Computed values

[LDA] Mg₂SnGeO₆ (space group #12), (1+1) SL: CBM effective mass = 0.27 m₀
[MS2] HgCu₂SbSe₂S₂ (space group #42), (1+1) SL (remark: doubtful: the average over energy may be far from the value at the Fermi level itself, and can even change the other way): mean density of states in a window of roughly ±0.4 eV centred on E_F = 0.314 states/eV per atom
[PBEsol] BaSrRuNbO₆ (space group #216), (1+1) SL: volume = 12.7 Å³/atom
[HSE06] Zn2VS4 (space group I-4): maximum spin magnetic moment on a single atom = 1.079 μ_B
[r2SCAN] YbNiPtAs₂ (space group #67), (1+1) SL: volume = 17.6 Å³/atom
[r2SCAN] Ir₂SiGeP₂ (space group #6), (2+2) SL: bulk elastic modulus = 194 GPa
[HSE06] TiWMoCo (space group #44): net magnetic moment μ = 0.39 Bohr magnetons per atom
[PBEsol] CsAuCl₄ (space group #15): volume = 31.8 Å³/atom
[DD-PBE0] CsRbAg₂Cd₂Se₄ (space group #115), (1+1) SL: theoretical bandgap = 1.62 eV
[LDA] NbWB4 (space group R3m), 1 + 1 superlattice: mean density of states in a window of roughly ±0.4 eV centred on E_F = 0.244 states/eV per atom
[rMS-RPBEl] HfCu₃ (space group #221): volume = 14.5 Å³/atom
[LDA] Co3Pt (space group I4/mmm): volume = 11.4 Å³/atom
[RPA@r2SCAN] TiNi₂Si₂ (space group #139): heat of formation = -0.54 eV atom⁻¹
[HSE06] In₃GaTeSeS₂ (space group #6), (2+2) SL: theoretical bandgap = 1.32 eV
[TPSS] tetragonal VIr: mean density of states in a window of roughly ±0.4 eV centred on E_F = 1.072 states/eV per atom
[rSCAN] ZrSnS₂TeSe (space group #7), (2+2) SL (remark: doubtful: it includes the strain energy of another functional's geometry): heat of formation = -0.90 eV atom⁻¹